First-principles data

| Formula | Space group | Functional | Electrons per atom (filled shells, Hf 5d) | Band centre from the Fermi level (filled shells, Hf 5d) [eV] | Electrons per atom (filled shells, Pd 4d) | Band centre from the Fermi level (filled shells, Pd 4d) [eV] | Electrons per atom (filled shells, Sb 5s) | Band centre from the Fermi level (filled shells, Sb 5s) [eV] |
|---|---|---|---|---|---|---|---|---|
| Hf3PdSb7 | Pnma | r²SCAN | 3.2 | -2.64 | 9.3 | -3.86 | 1.6 | -9.59 |